{"formula": "V segregant at the N-terminated Cu(111)/TiN(111) coincidence interface", "case": "solute substitution for Cu at a distance of 0.2 Å from the interface plane, one solute per 0.66 nm², 4:3 surface-cell coincidence, 30° rotation, strain on TiN -2.4% and -2.4%", "xc": "r²SCAN", "remark": "not checked against measurements; an idealized interface, with no sites tried inside the TiN; the two sides sheared, so it depends on the coverage", "solute segregation energy, referenced to a substitutional site in bulk Cu (negative values favour segregation) [eV]": -2.06}
{"formula": "palladium segregated at the Cu(111)∥Al-terminated wz-AlN(0001) coincidence interface", "case": "one solute atom per 0.72 nm², with AlN strained -2.2% and -2.2% to fit a 13:9 surface-cell match at 13.9° rotation", "xc": "RPBE", "remark": "not checked against measurements; an idealized interface, with no sites tried inside the AlN", "solute segregation energy to the lowest-energy site from a substitutional site in bulk Cu (negative if bound) [eV]": -0.37}